Compound & System & Theory & Closest Sn-Mo approach [angstrom] & q$_{Bader}$(Sn solute) [e] & Expansion normal to the boundary relative to the clean boundary [angstrom] \\
\hline
Sn at the symmetric Σ9 (114)[1$\bar{1}$0] tilt GB in Mo (bcc) & dopant on Mo site, 2.37 dopant atoms/nm² & r²SCAN & 2.78 & -0.02 & 0.11 \\